We ran DFT-r2SCAN on Fe3Bi intermetallic [P6_3/mmc, No. 194] and found that its self-consistent anisotropy field Ba at the r2SCAN level is 2.3 T, its dimensionless magnetic hardness calculated self-consistently with r²SCAN is 0.88, its upper bound on the magnetic energy product calculated self-consistently with r²SCAN is 457 kJ/m³ and its r²SCAN-calculated μ_0M_s is 1.51 T.

We ran DFT-r2SCAN on Fe4C (iron carbide) [Cmmm, No. 65] and found that its self-consistent anisotropy field Ba at the r2SCAN level is 0.5 T, its dimensionless magnetic hardness calculated self-consistently with r²SCAN is 0.32, its upper bound on the magnetic energy product calculated self-consistently with r²SCAN is 613 kJ/m³ and its r²SCAN-calculated μ_0M_s is 2.15 T.

We ran DFT-r2SCAN on Th3Fe14Be intermetallic [P-62m, No. 189] and found that its self-consistent anisotropy field Ba at the r2SCAN level is 5.2 T, its dimensionless magnetic hardness calculated self-consistently with r²SCAN is 1.38, its upper bound on the magnetic energy product calculated self-consistently with r²SCAN is 369 kJ/m³ and its r²SCAN-calculated μ_0M_s is 1.36 T.

We ran DFT-r2SCAN on Hf2VMn3 [P63/mmc] and found that its self-consistent anisotropy field Ba at the r2SCAN level is 38.4 T, its dimensionless magnetic hardness calculated self-consistently with r²SCAN is 6.52, its upper bound on the magnetic energy product calculated self-consistently with r²SCAN is 41 kJ/m³ and its r²SCAN-calculated μ_0M_s is 0.45 T.

When Fe18C5 [P312] is calculated with DFT-r2SCAN, the self-consistent anisotropy field Ba at the r2SCAN level is 1.9 T, the dimensionless magnetic hardness calculated self-consistently with r²SCAN is 0.68, the upper bound on the magnetic energy product calculated self-consistently with r²SCAN is 890 kJ/m³ and the r²SCAN-calculated μ_0M_s is 2.11 T.

When Fe6SiAs2 [P-62m, No. 189] is calculated with DFT-r2SCAN, the self-consistent anisotropy field Ba at the r2SCAN level is 1.1 T, the dimensionless magnetic hardness calculated self-consistently with r²SCAN is 0.62, the upper bound on the magnetic energy product calculated self-consistently with r²SCAN is 410 kJ/m³ and the r²SCAN-calculated μ_0M_s is 1.44 T.

When Fe3Pd2Pt intermetallic [P4/mmm, No. 123] is calculated with DFT-r2SCAN, the self-consistent anisotropy field Ba at the r2SCAN level is 5.8 T, the dimensionless magnetic hardness calculated self-consistently with r²SCAN is 1.39, the upper bound on the magnetic energy product calculated self-consistently with r²SCAN is 449 kJ/m³ and the r²SCAN-calculated μ_0M_s is 1.50 T.